theta-aluminium oxide, complex formed by magnesium on the aluminum site and silicon on the aluminum site, in its lowest form at each charge | DFT-r2SCAN (remark: the pair may not be bound; not checked against measurements) | relaxation volume ΔV_rel of the -2 charge state, Fermi energy at the valence band edge: 10.1 Å³ | relaxation volume in charge state -2 with the Fermi level at the conduction band minimum: -4.2 Å³ | dΔE_f/dε for (001) in-plane biaxial strain (positive in tension), q = -2, εF = 0 at the VBM: -107 meV/% | strain derivative of the defect formation energy under uniaxial tension along [100], charge state -2, Fermi level at the VBM: -83 meV/%
monoclinic HfO2 (P21/c), In on Hf's site next to Nb on Hf's site, in its lowest form at each charge | HSEsol (remark: not checked against measurements) | relaxation volume ΔV_rel of the -1 charge state, Fermi energy at the valence band edge: 3.6 Å³ | relaxation volume in charge state -1 with the Fermi level at the conduction band minimum: 1.7 Å³
4H-carborundum (P63mc), complex formed by a carbon-on-silicon antisite and chlorine on the carbon site, in its lowest form at each charge | DFT-r2SCAN (remark: not checked against measurements) | relaxation volume ΔV_rel of the +2 charge state, Fermi energy at the valence band edge: 2.5 Å³ | relaxation volume in charge state +2 with the Fermi level at the conduction band minimum: 3.2 Å³ | dΔE_f/dε for (001) in-plane biaxial strain (positive in tension), q = +2, εF = 0 at the VBM: -187 meV/% | lowest slope of formation energy vs. tensile strain among defect orientations, uniaxial stress along [100], charge +2, Fermi level at the valence band maximum: -117 meV/% | formation energy change per unit tensile strain under [100] uniaxial stress, highest value over orientations, q = +2, EF at the valence band maximum: 10 meV/%
w-aluminium nitride, complex formed by magnesium on the aluminum site and sulfur on the nitrogen site, in its lowest form at each charge | DFT-HSE06 (remark: not checked against measurements) | Ω_rel at q = 0: 16.0 Å³ | formation energy sensitivity to equibiaxial tensile strain in the (001) plane for the defect with charge 0, ∂E_form/∂ε: -361 meV/% | strain derivative of the defect formation energy under uniaxial tension along [100], charge state 0: -128 meV/%
wurtzite GaN (P63mc), Ge on Ga's site next to Li on Ga's site, in its lowest form at each charge | DFT-r2SCAN (remark: not checked against measurements) | Ω_rel at q = 0: 0.5 Å³ | formation energy sensitivity to equibiaxial tensile strain in the (001) plane for the defect with charge 0, ∂E_form/∂ε: -47 meV/% | rate of change of the formation energy with uniaxial-stress tensile strain along [100], q = 0, lowest value over orientations: -19 meV/% | rate of change of the formation energy with uniaxial-stress tensile strain along [100], q = 0, highest value over orientations: -14 meV/%
monoclinic gallia, complex formed by calcium on the gallium site and magnesium on the gallium site, in its lowest form at each charge | DFT-HSE06 (remark: not checked against measurements) | Ω_rel at q = 0: 16.5 Å³ | formation energy sensitivity to equibiaxial tensile strain in the (001) plane for the defect with charge 0, ∂E_form/∂ε: -413 meV/% | strain derivative of the defect formation energy under uniaxial tension along [100], charge state 0: -147 meV/%
diamond cubic elemental silicon, complex formed by arsenic on a lattice site and tellurium on a lattice site, in its lowest form at each charge | DD-r2SCAN | relaxation volume ΔV_rel of the +1 charge state, Fermi energy at the valence band edge: 15.4 Å³ | relaxation volume in charge state +1 with the Fermi level at the conduction band minimum: 12.7 Å³ | dΔE_f/dε for (001) in-plane biaxial strain (positive in tension), q = +1, εF = 0 at the VBM: -121 meV/% | lowest slope of formation energy vs. tensile strain among defect orientations, uniaxial stress along [110], charge +1, Fermi level at the valence band maximum: -85 meV/% | formation energy change per unit tensile strain under [110] uniaxial stress, highest value over orientations, q = +1, EF at the valence band maximum: -28 meV/%